Computed values

Calculations on ordered Cd<sub>0.5</sub>Zn<sub>0.5</sub>Se<sub>0.5</sub>Te<sub>0.5</sub> (R3m) with r²SCAN yield a cell length a of 4.307 Å and a c of 21.48 Å.

Calculations on substitutional Te on the Br site (next to 2 Ca) in Rb<sub>2</sub>CaBr<sub>4</sub> (C2/m) (1 of 20 replaced) with BEEF-vdW (remark: doubtful: it includes the strain energy of another functional's geometry) yield a substitution energy of 3.00 eV.

With PBEsol, we obtain for FePdMnNi (C2/m) (remark: doubtful) a volume per atom of 11.8 Å3/atom.

With r²SCAN, we obtain for Hg<sub>4</sub>Zn<sub>2</sub>Se<sub>3</sub>S<sub>3</sub> (Cm) a volume per atom of 25.5 Å3/atom.

With HSE06, we obtain for the (010) Cd<sub>3</sub>S<sub>2</sub>Te surface (Fdd2) (thickness t = 12.8 Å) a surface formation energy of 0.27 J/m2.

Calculations on the (110) TiRhCu surface (I4mm) (thickness t = 8.9 Å) with HSE06 yield a calculated band gap of 0.00 eV.

With r²SCAN, we obtain for substitutional O on the N site (site 2 of 3) in Nb<sub>2</sub>Mo<sub>2</sub>CN<sub>3</sub> (P2/m) (1 of 12 replaced) a cell length a of 5.108 Å, a b-axis length of 2.947 Å, a c of 5.530 Å, an average distance from the impurity site to the 6 nearest atoms of 2.239 Å and an atomic volume change ΔΩ/Ω<sub>0</sub> of 0.333 %.

Calculations on Co<sub>4</sub>PdPt<sub>5</sub>Ni<sub>2</sub> (P1) with HSE06 yield a calculated band gap of 0.00 eV.

With TM, we obtain for a neutral Au vacancy (10-fold site) in Au<sub>4</sub>In<sub>2</sub>Sb (P2<sub>1</sub>/m) (28-atom supercell, elemental reference states) (remark: doubtful: it includes the strain energy of another functional's geometry) a formation energy E<sub>f</sub> of 0.87 eV.

Calculations on the (10-11) Ru<sub>6</sub>Pt surface (R-3m) (thickness t = 9.3 Å) with r2SCAN+SOC yield a work function of 4.69 eV.

Calculations on the (110) MnFe<sub>2</sub>CoNi<sub>2</sub> surface (P4mm) (thickness t = 3.5 Å) with HSEsol yield a work function of 4.20 eV.

Calculations on Rh3Zn2Al (Cmmm) with PET-OMAD-S (machine-learned potential) yield a bulk modulus of 189 GPa.